[r²SCAN+rVV10] clean Si(001)-2×1 with +1.5% in-plane biaxial strain, neutral Pb atom on Si's site, lateral cell area of 2.44 nm² (remark: this method missed its lab check): surface-layer segregation energy, referenced to the ninth layer, negative if favourable = -1.66 eV, E(layer 2) − E(layer 9) = -0.46 eV, E_seg(9→3), inter-row site, negative = favourable = -0.45 eV, layer-9-to-layer-4 segregation energy, inter-row position, negative values favour segregation = -0.33 eV, segregation energy from the ninth to the fourth atomic layer (under a dimer row), negative if favourable = 0.10 eV, E(layer 6) − E(layer 9) = -0.03 eV
[rev-vdW-DF2//r²SCAN+rVV10] diamond(001)-2×1, clean, neutral As atom on C's site, lateral cell area of 1.01 nm² (remark: r2SCAN+rVV10 missed its lab check; a carrier lies partly on the slab's underside; includes a rearrangement of the surface; its electronic state is in doubt; the reference's carrier lies at the surface, so it depends on that one's depth): surface-layer segregation energy, referenced to the ninth layer, negative if favourable = -8.62 eV, E_seg, 9th → 3rd layer, under a dimer row (negative if favorable) = -1.26 eV
[HSE06-D3(BJ)//r²SCAN+rVV10] −3.0% biaxially strained Si(001)-2×1 with H termination, neutral Bi atom on Si's site, lateral cell size 2.22 nm² (remark: r2SCAN+rVV10 missed its lab check; a state is metallic, and so sensitive to the k-mesh; its electronic state is in doubt; the dopant has lost some of that site's bonds): segregation energy from the ninth atomic layer to the top atomic layer (negative if favourable) = -0.28 eV
[rev-vdW-DF2//r²SCAN+rVV10] clean Si(001)-2×1 with +3.0% in-plane biaxial strain, neutral In atom on Si's site, lateral cell area of 2.51 nm² (remark: r2SCAN+rVV10 missed its lab check; a bare dimer is flat rather than buckled in some state; a structure isn't fully relaxed; on this stretched face a flat dimer may be lower; the reference has a trapped carrier, so it depends on that one's depth): surface-layer segregation energy, referenced to the ninth layer, negative if favourable = -1.59 eV, E_seg(9→3), inter-row site, negative = favourable = -0.66 eV, layer-9-to-layer-4 segregation energy, inter-row position, negative values favour segregation = -0.41 eV, E(layer 6) − E(layer 9) = -0.11 eV